r²SCAN+rVV10 predicts that Cd2PAt (I-42d, No. 122) has an energy above hull of 3 meV/atom, a density of 5.93 g/cm³ and a formation energy with spin-orbit coupling of -0.234 eV/atom.